Computed values

With DFT (r2SCAN), we obtain for an In atom (neighbours O at 2.02, 2.03, 2.14, 2.26 and 2.61 Å; nearest metal Ga at 3.16 Å; 4.32 Å from the defect) at an O vacancy (charge +1; the missing O was bonded to 3 Ga; nearest metals Ga at 1.8 Å, Ga at 2.0 Å, Ga at 2.4 Å, Ga at 2.8 Å and Zn at 3.4 Å) in amorphous InGaZnO₄ cooled from the melt at 3 K/ps (remark: not checked against measurements; a learned potential made the glass; this method's Ga and In couplings were 30 to 70% too small in two measured radicals; the isotropic part lacks core polarization; this form is never the stable one in HSE06) an isotropic part of the ¹¹⁵In hyperfine tensor of -23.6 MHz, a ¹¹⁵In A-tensor principal value (smallest by absolute value) of -22.5 MHz, a principal hyperfine parameter A_ii of ¹¹⁵In (second largest in magnitude) of -23.5 MHz and a ¹¹⁵In hyperfine coupling tensor principal component (largest in magnitude) of -24.8 MHz.